We ran r2SCAN+rVV10 on CuSiS3 (C2/m) and found that its ρ$_{calc}$ is 3.127 g/cm³, its average nearest-neighbor distance is 2.164 angstrom, its length of lattice vector a is 12.64 angstrom, its cell length b is 3.370 angstrom, its lattice parameter c is 9.411 angstrom and its lattice parameter β (conventional cell) is 95.78 deg.

We ran r²SCAN on BGa4P4Sb (R3m) and found that its ρ$_{calc}$ is 4.425 g/cm³, its average nearest-neighbor distance is 2.324 angstrom, its length of lattice vector a is 3.832 angstrom, its lattice parameter c is 47.40 angstrom and its average of the 4 shortest interatomic distances from the B site is 2.281 angstrom.